{"formula": "LaGa2Al2", "sg": "I4/mmm", "xc": "DFT (r2SCAN)", "r2SCAN electron-phonon resistivity at 300 K in the lowest-resistivity direction [μΩ·cm]": 15.91, "κ_e at 300 K [W/mK]": 35}
{"formula": "YBeAl3", "sg": "I4mm", "xc": "DFT (r2SCAN)", "r2SCAN electron-phonon resistivity at 300 K in the lowest-resistivity direction [μΩ·cm]": 23.34, "ratio of the largest to the smallest principal resistivity calculated with r2SCAN": 1.18, "phonon contribution to the resistivity at 77 K (Ziman formula, r2SCAN meta-GGA) [μΩ·cm]": 2.75, "phonon-limited temperature coefficient of resistivity α (300 K) [% per K]": 0.40, "Drude mean free time of electrons at 300 K from the r2SCAN functional [fs]": 17.7, "Drude plasma frequency calculated with r2SCAN [eV]": 3.36}
{"formula": "B1 thorium monoarsenide", "xc": "DFT (r2SCAN)", "r2SCAN electron-phonon resistivity at 300 K in the lowest-resistivity direction [μΩ·cm]": 17.45, "ratio of the largest to the smallest principal resistivity calculated with r2SCAN": 1, "phonon contribution to the resistivity at 77 K (Ziman formula, r2SCAN meta-GGA) [μΩ·cm]": 3.33, "temperature coefficient of the phonon-limited resistivity at 300 K in r2SCAN [% per K]": 0.35, "Drude mean free time of electrons at 300 K from the r2SCAN functional [fs]": 9.7, "Drude plasma frequency calculated with r2SCAN [eV]": 5.37}
{"formula": "YMgAl", "sg": "P-62m", "xc": "DFT (r2SCAN)", "r2SCAN electron-phonon resistivity at 300 K in the lowest-resistivity direction [μΩ·cm]": 21.00, "ratio of the largest to the smallest principal resistivity calculated with r2SCAN": 2.61, "phonon contribution to the resistivity at 77 K (Ziman formula, r2SCAN meta-GGA) [μΩ·cm]": 5.19, "phonon-limited temperature coefficient of resistivity α (300 K) [% per K]": 0.371, "Drude mean free time of electrons at 300 K from the r2SCAN functional [fs]": 41.7, "Drude plasma frequency calculated with r2SCAN [eV]": 1.81}
{"formula": "Heusler ScPd2Sn", "xc": "DFT (r2SCAN)", "r2SCAN electron-phonon resistivity at 300 K in the lowest-resistivity direction [μΩ·cm]": 47.46}
{"formula": "CaHo3Ni4B16", "sg": "I-4m2", "xc": "DFT (r2SCAN)", "r2SCAN electron-phonon resistivity at 300 K in the lowest-resistivity direction [μΩ·cm]": 29.74, "ratio of the largest to the smallest principal resistivity calculated with r2SCAN": 1.14, "phonon contribution to the resistivity at 77 K (Ziman formula, r2SCAN meta-GGA) [μΩ·cm]": 2.33, "temperature coefficient of the phonon-limited resistivity at 300 K in r2SCAN [% per K]": 0.499, "Drude mean free time of electrons at 300 K from the r2SCAN functional [fs]": 29.3, "Drude plasma frequency calculated with r2SCAN [eV]": 2.32}
{"formula": "BaAg2GeAs", "sg": "I4mm", "xc": "DFT (r2SCAN)", "r2SCAN electron-phonon resistivity at 300 K in the lowest-resistivity direction [μΩ·cm]": 23.94, "ratio of the largest to the smallest principal resistivity calculated with r2SCAN": 1.04, "phonon contribution to the resistivity at 77 K (Ziman formula, r2SCAN meta-GGA) [μΩ·cm]": 5.00, "temperature coefficient of the phonon-limited resistivity at 300 K in r2SCAN [% per K]": 0.35, "Drude mean free time of electrons at 300 K from the r2SCAN functional [fs]": 12.4, "Drude plasma frequency calculated with r2SCAN [eV]": 4.04}
{"formula": "B2 YZn", "sg": "Pm-3m", "xc": "DFT (r2SCAN)", "r2SCAN electron-phonon resistivity at 300 K in the lowest-resistivity direction [μΩ·cm]": 38.64}